{"formula": "bare TiN(100)", "case": "reaction MoO2Cl2 → MoO2Cl* + Cl* at a full inhibitor layer of benzenethiol (bound by PhSH → C6H5S* + ½ H2; 2.8 per nm²), 1.78 nm² cell", "xc": "r2SCAN+rVV10", "remark": "not checked against measurements; from a constrained structure, not a true saddle; the inhibitors move aside, over an unknown barrier", "transition-state level, with the zero of energy at the separated reactants [eV]": -2.41, "ΔE_TS = E_TS(with inhibitor) − E_TS(without inhibitor), best site on each surface [eV]": 1.54}
{"formula": "reaction GeH3Cl(g) + e⁻ → GeH3⁻(g) + Cl(g)", "xc": "PBE0-D3(BJ)//ωB97X-D3(BJ)", "remark": "not checked against measurements", "E_th (thermochemical, 0 K) [eV]": 2.49}
{"formula": "AlN(0001) with every outermost Al atom capped by NH2 or NH3 in a 3:1 ratio, after MoCl5 reacts at N-H* to give N-MoCl4* and HCl", "case": "reaction MoCl4* + H2 → MoHCl3* + HCl, at a gas pressure of 10 Pa, in a 1.00 nm² simulation cell", "xc": "transition-state theory on r2SCAN+rVV10", "remark": "not checked against measurements; the polar slab has an unscreened field; the precursor's own reaction is doubtful", "Arrhenius parameter E_a for the rate constant from the adsorbed state at 250 °C [eV]": 1.29, "log10 of the frequency factor for reaction of the adsorbed molecule in s⁻¹ at 250 °C": 10.2, "base-10 logarithm of the unimolecular rate constant from the adsorbed state in s⁻¹ at 250 °C": -2.3, "log10(k_−1/s⁻¹) for the reverse step at 250 °C": 6.1, "Arrhenius activation energy for product desorption into the gas phase at 250 °C [eV]": 0.40, "log₁₀ of the Arrhenius prefactor for desorption of the gaseous reaction product, in s⁻¹, at 250 °C": 15.1}
{"formula": "adsorbate-free rutile-type TiO2(110)", "case": "etch step *Ti + *OH + HCl(g) → *Ti-Cl + H2O(g) (HCl turning OH into H2O; once the site has reacted with 1 HCl), 1.15 nm^2 surface supercell", "xc": "r2SCAN+rVV10", "remark": "not checked against measurements; no saddle was found; sensitive to the slab's thickness", "barrier height measured from the initial state of the reaction path [eV]": 0.00}